Computed values

According to r²SCAN+rVV10, the reaction O-GaMe2* + glycol → O-GaMe(OCH2CH2OH)* + CH4 (co-reactant's ligand exchange; following O-H* + GaMe3 → O-GaMe2* + CH4; the grafted Ga is bonded to one O and one OH of the surface) on α-cristobalite SiO2(101) surface with 4.9 single silanol groups/nm² (computational cell spanning 1.63 nm^2) has a theoretical gap between the highest occupied and lowest unoccupied levels of the unreacted thin slab (surface states included) of 5.27 eV, a theoretical band gap of the thin slab at the transition state (surface states included) of 5.89 eV and a theoretical final-state band gap Eg of the thin slab (with surface states, without any gas-phase product) of 5.19 eV.